Computed values

Q: What does GGA-PBEsol give for NiRhH2 (I41/amd)?
A: The enthalpy of formation is -0.1 eV atom⁻¹.

Q: What does HSE06 give for LiZrTe2 (R-3m)?
A: The net magnetic moment μ is 0.0 μ_B/atom.

Q: What does HSE06 give for Cs2BiAuBr6 (Fm-3m)?
A: The calculated minimum direct energy gap is 2.24 eV.

Task: estimate the r2SCAN+rVV10, from the Fermi surface result for Nb4AsPTe4 (P-3m1).
Answer: average Drude plasma frequency 3.15 eV